First-principles data

Formula, Symmetry, System, Method, Remark, Result
TiMoCu4Ag2, "P-4m2, no. 115", -, r²SCAN+rVV10, doubtful: it includes the strain energy of another functional's geometry, enthalpy of formation 0.42 eV per atom
Ta2Si3, "C2/m, no. 12", -, MACE-MPA-0 (machine-learned potential), -, enthalpy of formation -0.30 eV per atom
hexagonal Be3N2, -, -, rSCAN, -, electron band mass 0.35 m₀
B3 BeTe, -, uniaxially strained by +2.4% along [110], GFN1-xTB (tight binding), -, volume 21.7 A^3/atom
U2N2Te, I4/mmm, -, BEEF-vdW, -, "near-Fermi-level density of states (DOS, window half-width ≈ 0.2 eV) 1.196 states/eV per atom; electron spin polarization in an energy window around EF 99.91 %; maximum site-projected spin moment 1.953 μ_B"
Mn2Ge, "P63/mmc, no. 194", "(0001)-plane biaxial strain: +2.25%, cell clamped out of plane", MS2, -, "near-Fermi-level density of states (DOS, window half-width ≈ 0.2 eV) 0.538 states/eV per atom; electron spin polarization in an energy window around EF -24.49 %; maximum site-projected spin moment 2.886 μ_B"
NaGdSe2, "R-3m, no. 166", -, HSEsol, -, net magnetization 1.75 μ_B/atom
VSnS3Se, "Ima2, no. 46", -, DFT (PBEsol), -, "near-Fermi-level density of states (DOS, window half-width ≈ 0.4 eV) 0.513 states/eV per atom; electron spin polarization in an energy window around EF 29.58 %; G_VRH 21.84 GPa; E_VRH 54.78 GPa; maximum site-projected spin moment 0.769 μ_B; Poisson's ratio (Voigt–Reuss–Hill average) 0.254"
SrO3, "P-421m, no. 113", -, DFT (PBEsol), -, compression modulus 80 GPa
Cs2BaPb2Te4, "C2/m, no. 12", -, hybrid DFT (HSE06), -, calculated lowest direct band-gap energy E_dir 1.398 eV
NbRu4Al3, "Cmmm, no. 65", "(100)-plane biaxial strain: +1.6%, cell clamped out of plane", DFT (PBEsol), -, "near-Fermi-level density of states (DOS, window half-width ≈ 0.2 eV) 0.501 states/eV per atom; energy relative to the unstrained structure 11.50 meV per atom; average in-plane stress (tensile positive) 8.008 GPa"
Ta4Pd, "I4/m, no. 87", at 5 gigapascals, DFT (r2SCAN), -, volume 17.0 A^3/atom
TaMo2S3Se3, Cm, -, PET-MAD-S 1.6 (machine-learned potential), doubtful: it includes the strain energy of another functional's geometry, enthalpy of formation -0.85 eV per atom
NaLa2TlSe3S, "C2/m, no. 12", "C2/m chemical order, 42% hetero-pairs", PET-MAD-S 1.6 (machine-learned potential), -, enthalpy of formation -1.87 eV per atom
Bi2AlSbTe6, "Pm, no. 6", -, r²SCAN+rVV10, -, enthalpy of formation -0.26 eV per atom
RhSnTe, "P21/c, no. 14", -, DFT (r2SCAN), -, calculated energy gap 0.24 eV